Simulation summary

According to DD-PBE0 on HSE06 geometries, Al on Si's site next to Cl on C's site in 4H-SiC [P63mc] (4H polytype, charge +1, spin 1/2, on the hexagonal site of C and the hexagonal site of Si, about Cs symmetry, nucleus: C with 4 Si at 1.88 to 1.89 Å, 4.39 Å from the atom with the most spin) has a ¹³C Fermi contact term a of 22.6 MHz, a dipolar ¹³C hyperfine coupling constant T (A∥ = a_iso + 2T) of 1.40 MHz and an integrated spin magnetization in the atom's Voronoi volume of 0.015 electrons.

According to r²SCAN on HSE06 geometries, Si on C's site next to a vacancy of C in C [Fd-3m] (charge 0, spin 1, about D3d symmetry, nucleus: C with 3 C at 1.52 to 1.54 Å and 1 Si at 1.99 Å, with the most spin, mean of 6 alike) (remark: in a test radical the isotropic part was over 25% off the all-electron value) has a ¹³C Fermi contact term a of 38.6 MHz and a dipolar ¹³C hyperfine coupling constant T (A∥ = a_iso + 2T) of 11.2 MHz.